[r2SCAN on HSE06 geometries] 2H-AlN, S(N)-Si(Al), charge +1, spin 1/2, about Cs symmetry, nucleus: S with 3 Al at 2.23 to 2.27 Å and 1 Si at 2.30 Å, part of the defect, 2.3 Å from the atom with the most spin: e²Qq/h of ³³S = -4.29 MHz, Voronoi spin population of the atom = 0.005 electrons
[PBEsol on HSE06 geometries] baddeleyite-type HfO2, S(O)-V(O), charge -1, spin 1/2, on the O site with 3 Hf at a mean 2.08 Å and the O site with 3 Hf at a mean 2.08 Å, about C1 symmetry, nucleus: S with 4 Hf at 2.37 to 3.03 Å and 1 O at 2.72 Å, part of the defect, 2.37 Å from the atom with the most spin (remark: this charge is never the stable one): e²Qq/h of ³³S = -6.31 MHz, Voronoi spin population of the atom = 0.039 electrons